Simulation summary

Compound & System & Functional & Remark & Shortest bond from adsorbate H to surface Ir [Å] \\
\hline
(CH3)3SiN(CH3)2 adsorbed on clean IrO$_2$(110) & intact molecule, surface coverage 0.83 nm^-2 & vdW-DF2 & distant slab atoms move, so it may depend on the cell's size; the thin slab distorts; at best metastable, as a reacted form is lower in r2SCAN+rVV10 & 1.98 \\